Calculated properties

[r2SCAN meta-GGA] Bi2MgTiO6 (space group R3): B/G = 2.27, longitudinal speed of sound = 4.52 km/s, S-wave velocity V_S = 2.38 km/s, average sound velocity = 2.66 km/s, θ_D = 341 K, minimum lattice thermal conductivity κ_min = 0.95 W/(m K)
[r2SCAN meta-GGA] Cu3Pd12Mn (space group P4/mmm) (remark: metallic, and in good metals electrons carry most of the heat): B/G = 3.31, longitudinal speed of sound = 4.71 km/s, S-wave velocity V_S = 2.19 km/s, average sound velocity = 2.46 km/s, θ_D = 302 K, minimum lattice thermal conductivity κ_min = 0.86 W/(m K)
[r2SCAN meta-GGA] BaHfF6 (space group Cmme): B/G = 2.36, longitudinal speed of sound = 4.19 km/s, S-wave velocity V_S = 2.18 km/s, average sound velocity = 2.44 km/s, θ_D = 296 K, minimum lattice thermal conductivity κ_min = 0.79 W/(m K)
[r2SCAN+rVV10] C8H5N5 (space group P-1): B/G = 2.14, longitudinal speed of sound = 3.86 km/s, S-wave velocity V_S = 2.07 km/s, average sound velocity = 2.31 km/s, θ_D = 309 K, minimum lattice thermal conductivity κ_min = 0.90 W/(m K)